Zn₃BeAl₈O₁₆ [#115] / r2SCAN / heat of formation: -2.97 eV atom⁻¹
BeW₆O₁₂ [#146] / PBEsol / mass density: 9.39 g/cm^3 / ΔE vs. competing phases: 16 meV atom⁻¹
Be₅CO₅ [#31], (100) slab / r2SCAN / workfunction: 5.72 eV
Ni₄Si [#87] / r2SCAN / mass density: 8.37 g/cm^3 / ΔE vs. competing phases: 57 meV atom⁻¹ / cohesive energy: 4.95 eV atom⁻¹ / DOS(EF): 0.88 per eV per atom
silver aluminum ditelluride [#115] / DD-r²SCANH with spin-orbit coupling / bandgap difference (lowest direct − fundamental, DD-r2SCANH): 0.00 eV
AlNOF4 [P21] / HSE06+D3 / heat of formation: -2.31 eV atom⁻¹
CsMg₂BiSe [#63] / HSE06 / theoretical band gap: 2.10 eV
Tb₃ZrS₆ [#58] / r2SCAN / mass density: 5.97 g/cm^3 / ΔE vs. competing phases: 18 meV atom⁻¹ / DOS(EF): 0.25 per eV per atom